SrLa2, (110) film, about 8 Å thick, with Ca for the outermost Sr by HSE06 -> calculated bandgap energy 0.00 eV
Ag6SiGeTe8 (No. 6) by SG4 (remark: doubtful: it includes the strain energy of another functional's geometry) -> E_mix (ref. Ag3SiTe4 and Ag3GeTe4, both Pmn21) 0.197 meV atom⁻¹
Sr2Mg6Zn3 (No. 157), neutral Mg vacancy (8-fold site), 33-atom supercell by r2SCAN -> mean density of states in a window of roughly ±0.4 eV centred on E_F 0.579 states/eV per atom
In5P2As2Sb (Cm), (010) surface, 4.3 Å film by PBEsol+D3 (remark: doubtful: it includes the strain energy of another functional's geometry) -> surface energy σ 0.62 J/m2
MnCo4Te6 (No. 148) by PBEsol (remark: not the ground state) -> bulk elastic modulus 102 GPa
(010) Hg2Zn3S4Se surface (No. 8), t_film = 7.9 Å by HISS -> electron affinity 3.93 eV
(11-20) Cs4BeP2 surface (No. 166), t_film = 14.9 Å by HSE06 -> electron affinity 1.43 eV
Y4Ru4Ga (C2/m) by r2SCAN -> ΔE_f -0.42 eV per atom